* CrBaTe₂ (Cmcm): r²SCAN+rVV10 energy of the lowest non-ferromagnetic order relative to the ferromagnetic state -128 meV per magnetic atom
* A15 Nb3Sn (Pm-3n): r2SCAN (remark: the magnetic order is undecided) energy of the lowest non-ferromagnetic order relative to the ferromagnetic state 0.0 meV per magnetic atom
* MnBr3 (R3): r²SCAN+rVV10 energy of the lowest non-ferromagnetic order relative to the ferromagnetic state 11 meV per magnetic atom
* GaFeAg₂Te₄ (P4̄m2): r²SCAN+rVV10 energy of the lowest non-ferromagnetic order relative to the ferromagnetic state -315 meV per magnetic atom
* MnGe₃Se₄ (R3m): r²SCAN+rVV10 energy of the lowest non-ferromagnetic order relative to the ferromagnetic state -64 meV per magnetic atom
* Tl2Ba2CuO6 (I4/mmm): r2SCAN energy of the lowest non-ferromagnetic order relative to the ferromagnetic state -37 meV per magnetic atom
* VO (vanadium(II) oxide) (Pmmn): r2SCAN energy of the lowest non-ferromagnetic order relative to the ferromagnetic state -455 meV per magnetic atom
* MnCoCa₂O₆ (R3̄): r²SCAN+U energy of the lowest non-ferromagnetic order relative to the ferromagnetic state 1.6 meV per magnetic atom
* Cs₂SeI₄ (I4/mmm): r²SCAN+rVV10 (remark: the magnetic order is undecided) energy of the lowest non-ferromagnetic order relative to the ferromagnetic state -2.9 meV per magnetic atom
* V2FeH2 (I4/mmm): r2SCAN energy of the lowest non-ferromagnetic order relative to the ferromagnetic state -61 meV per magnetic atom